Computed values

HSE predicts that a Sc_Si center in β-Si3N4 [P63/m, hexagonal] (charge 0, spin 1/2, about Cs symmetry, nucleus: Si with 4 N at 1.66 to 1.77 Å, 3.61 Å from the atom with the most spin, mean of 2 alike) (remark: the isotropic part lacks core polarization) has a Si-29 contact hyperfine constant of 3.92 MHz and an anisotropic HF interaction constant b for ²⁹Si (defined by A∥ = a + 2b) of -0.29 MHz.
r²SCAN+rVV10 predicts that HBr adsorbed on GaN(10-10) carrying a single OH on every top-layer Ga and a single H on every top-layer N (coverage 1.01 per nm², intact) (remark: at best metastable, as a reacted form is lower in r2SCAN+rVV10) has a net QTAIM charge of the adsorbate of 0.01 e and an adsorption-induced change in vacuum level, ΔE_vac of -0.12 eV.
r²SCAN+rVV10 predicts that layered hexagonal (held flat) AlN with Mg on 16.7% of the cation sites and Ti on 16.7% of the cation sites (clamped to the wurtzite phase's (0001) plane at +2% biaxial strain, one quasi-random Al32Mg8Ti8N48 cell) has an effective coordination number of Al of 4.0, a mean bond length of aluminum atoms of 1.893 angstrom, an effective coordination number of Mg of 4.5, a mean bond length of magnesium atoms of 2.025 angstrom, an effective coordination number of Ti of 4.3 and a mean bond length of titanium atoms of 1.936 angstrom.
HSE gives Sb on Ge's site next to a vacancy of Ge in rutile GeO2 [P42/mnm] (charge -2, spin 1/2, about C1 symmetry, nucleus: O with 3 Ge at 1.88 to 1.93 Å, 2.47 Å from the atom with the most spin) a ¹⁷O principal hyperfine coupling constant (smallest in magnitude) of -2.79 MHz, an oxygen-17 hyperfine interaction tensor eigenvalue with the middle absolute value of -3.51 MHz, a ¹⁷O principal hyperfine coupling constant (largest in magnitude) of -43.8 MHz and a core contribution to the ¹⁷O Fermi contact term of 10.9 MHz.
B2GP-PLYP-D3(BJ)//ωB97X-D3(BJ) predicts that gaseous WCl5(NCMe) (name: (acetonitrile)pentachlorotungsten) (remark: not checked against measurements; the ion may have a lower form) has an EA_ad of 2.92 eV.
r²SCAN on HSE06 geometries predicts that a Ni_Ti center in anatase TiO2 [I41/amd, tetragonal] (charge +2, spin 1, about C2 symmetry) (remark: a lower, rearranged state exists) has a total nickel spin population of 0.11 electrons, a total oxygen spin population of 1.96 electrons and a total titanium spin population of -0.07 electrons.
r²SCAN predicts that an O atom (bonded to 2 Ga and 1 Zn; 3.03 Å from the defect) at interstitial H (charge +1; as a hydroxyl; nearest metals Ga at 2.3 Å, Zn at 2.4 Å, Ga at 2.5 Å, Ga at 2.5 Å and Zn at 2.6 Å) in amorphous gallium-zinc oxide (2:1 Ga:Zn) (remark: such values missed their lab check; a learned potential made the glass) has a C_Q(¹⁷O) of 5.38 MHz and a η (EFG) of 0.31.
binary-encounter-Bethe (BEB) theory on G0W0 levels//ωB97X-D3(BJ) predicts that gaseous ZnO (name: zinc monoxide) (remark: not checked against measurements; spin-contaminated) has a total ionization cross section at an incident electron energy of 70 eV of 4.92 Å², a total ionization cross section at an incident electron energy of 100 eV of 5.02 Å², a total ionization cross section at an incident electron energy of 200 eV of 4.49 Å², a total ionization cross section at an incident electron energy of 500 eV of 3.07 Å² and a total ionization cross section at an incident electron energy of 1000 eV of 2.02 Å².
r²SCAN+rVV10//rev-vdW-DF2 gives F-precovered Ir(211) (12.8 F per nm²) with adsorbed N2H4 (1.09 nm² cell) (remark: the same calculation in rev-vdW-DF2 missed its lab check on clean surfaces; the layer rearranges into a higher form than its reference, and a lower one may exist) an Ead (negative = bound) of -3.74 eV and a ΔE_ads relative to the clean surface (positive = weaker adsorption) of -1.40 eV.
r²SCAN predicts that an O atom (bonded to 2 In and 2 Zn; 2.39 Å from the defect) at interstitial H (charge -1; as a hydroxyl; nearest metals In at 2.5 Å, In at 2.5 Å, Zn at 2.5 Å, In at 2.6 Å and In at 2.7 Å) in amorphous In-Ga-Zn oxide (In:Ga:Zn = 5:1:3) (remark: not checked against measurements; a learned potential made the glass; it may ionize in a larger cell; metals trap two of the electrons, and in HSE06 such forms are almost never as stable as charge +1; includes a lasting rearrangement of the glass; without the cell's charged background, about 0.2 eV higher per unit of positive charge; with the core hole its sign may differ) has an initial-state O 1s binding energy relative to the average for oxygen in the defect-free film of -0.20 eV and an initial-state oxygen 1s core-electron binding energy minus that of the same atom without the defect of -0.14 eV.
r²SCAN+rVV10 gives a gain peak (mostly the antisymmetric C-H stretch of CH3 bonded to C; the lower in wavenumber of 2 such) in the infrared difference spectrum (after less before, reacting groups only, field normal to the surface, 20 cm-1 line width) of the step ZnEt2 → ZnEt* + Et* on clean Rh(111) (1.0 nm² cell) (remark: not checked against measurements; the product may have lower forms) an IR band strength gained per cell, quoted for a single line with the same peak height of 11 km/mol.
binary-encounter-Bethe (BEB) theory on G0W0 levels//ωB97X-D3(BJ) predicts that gaseous BH2(tBu) (name: (tert-butyl)borane) (remark: not checked against measurements) has an electron collisional ionisation rate coefficient in a Maxwellian plasma with kT_e = 2 eV of 2.2e-16 m³/s, an electron collisional ionisation rate coefficient in a Maxwellian plasma with kT_e = 3 eV of 2.2e-15 m³/s, an electron collisional ionisation rate coefficient in a Maxwellian plasma with kT_e = 5 eV of 1.7e-14 m³/s and an electron collisional ionisation rate coefficient in a Maxwellian plasma with kT_e = 10 eV of 9.7e-14 m³/s.